First-principles data

- ordered Hf0.5Zr0.5S2 (P-3m1, No. 164): HSE06+D3(BJ) (remark: doubtful: it includes the strain energy of another functional's geometry) enthalpy of formation -1.8 eV/atom
- ZrTe2S (P21/m, No. 11): HSE06+D3(BJ) lowest q = 0 optical phonon frequency ν_opt (minus sign if imaginary) 62.46 cm^-1
- W2Al (I4/mcm): DFT (r2SCAN) lowest q = 0 optical phonon frequency ν_opt (minus sign if imaginary) 97.07 cm^-1
- Cd3Be2Se5 (R3m, No. 160): rev-vdW-DF2 calculated min. direct gap 0.745 eV